DFT results

| Crystal | System | Functional | Remark | ⟨ICOHP⟩ of intact Pt–Pt back bonds, before modification, surface Pt sites taking up 1 added H [eV] | ⟨ICOHP⟩ of intact Pt–Pt backbonds, after modification, surface Pt with 1 added H [eV] |
|---|---|---|---|---|---|
| initially bare Pt(111), after adsorbing 11.2 H per nm² | 0.80 nm² cell | r²SCAN+rVV10 | from a provisional projection; r2SCAN+rVV10's magnetism here may be an artefact | -1.08 | -1.01 |